DFT results

Ir4NiRh4, slab model of the (110) surface, about 11 Å thick (on the ordered crystal's own axes), with Zn for the outermost Ir by HSE06 => electron work function 4.86 eV
MgPb7Se7S (Cm) by PBEsol => formation energy per atom -0.61 eV/atom
KO6Ti3 (P2_1/m) by SevenNet-0 (machine-learned potential) => atomic volume 12.4 Å³/atom
Ca3LaPd4 (P4/mmm), Sr incorporated on the La sublattice, 1 in 4 by PBEsol => substitutional energy 0.49 eV
Cu3Mg2P (P6_3/mmc) by PET-OMat-S (machine-learned potential) => Hill shear modulus 44.45 GPa, E_VRH 115.4 GPa, C11 153.3 GPa, C12 69.76 GPa, C13 56.54 GPa, C33 184.8 GPa
Sr4Te5Y (I4/m), neutral Y-on-Te antisite (next to 4 Sr and 2 Y), 30-atom cell by MS-B86bl => electronic density of states near the Fermi level (within about 0.4 eV) 0.588 states/eV per atom
(010)-oriented CoGe2Ni surface (Pmn2_1), 15.9 Å film by AM05 (remark: doubtful: it includes the strain energy of another functional's geometry) => γ_surf 2.48 J m-2
Pd12InSb3 (P4/mmm), Si substituting for Sb (site 1 of 2), 1 in 6 by r2SCAN => electronic density of states near the Fermi level (within about 0.4 eV) 0.382 states/eV per atom
Al2BRh6 (Fm-3m), In incorporated on the Al sublattice, 1 in 8 by HSE06 => electronic density of states near the Fermi level (within about 0.4 eV) 0.471 states/eV per atom
Ag3Al4AuSr2 (C222), Sn incorporated on the Al sublattice (site 2 of 3), 1 in 12 by HSE06 => substitutional energy -0.33 eV
(110)-oriented La5PtZn4 surface (P4/mmm), 10.4 Å film by HSE03 (remark: doubtful: it includes the strain energy of another functional's geometry) => γ_surf 0.79 J m-2
MoTe4W (Cmm2), freestanding sheet, 2 layers by rev-vdW-DF2 => m_h* (harmonic average over directions) 0.515 mₑ
LaAu2Zn2 (I4/mmm) by r2SCAN+SOC (remark: doubtful: it includes the strain energy of another functional's geometry) => formation energy per atom -0.64 eV/atom
Y6RhZn (C2/m), neutral Rh vacancy, 32-atom cell by LDA => electronic density of states near the Fermi level (within about 0.4 eV) 1.344 states/eV per atom
GeHf2SiV2 (Cmcm) by PBEsol (remark: doubtful: it relaxed to a cell whose proportions differ from the given one's by over 8%) => electronic density of states near the Fermi level (within about 0.4 eV) 0.578 states/eV per atom, energy of mixing ΔE_mix (reference states: HfVGe and HfVSi, both in space group I4/mmm) 0.815 meV atom⁻¹
Co7Cu3 (P3m1), Li substituting for Cu (site 1 of 3), 16.7% Li by optB88-vdW => electronic density of states near the Fermi level (within about 0.4 eV) 0.885 states/eV per atom, spin polarization near the Fermi level -49.82 %, net spin magnetic moment per cell 21.42 μB, largest atomic spin magnetic moment 1.614 μB
In2NbS6Ta2 (C2), neutral In-site vacancy, 33-atom cell by vdW-DF2 => electronic density of states near the Fermi level (within about 0.4 eV) 0.371 states/eV per atom
aurous iodide (AuI) (C2/m), freestanding sheet, 1 layer by rVV10 => electron affinity 3.30 eV
InMg2Rh4Ti (P4/mmm), neutral In-site vacancy, 32-atom cell, from the pure elements by PBEsol => defect formation energy 3.92 eV
BiInS (C2/m) by rVV10 => atomic volume 30.6 Å³/atom
Ba2Cu3O5 (Cmmm), neutral Cu-site vacancy (site 2 of 2), 50-atom cell by HSE06 => electronic density of states near the Fermi level (within about 0.4 eV) 0.184 states/eV per atom
Y2PtAg (P4/mmm) by SCAN+rVV10 (remark: doubtful: it includes the strain energy of another functional's geometry) => formation energy per atom -0.94 eV/atom
AlAs3BGa (Imm2) by PBEsol (remark: doubtful) => electron effective mass 0.33 mₑ
Au3C6KNa2 (C2/m) by HSE06 => calculated electronic band gap 2.18 eV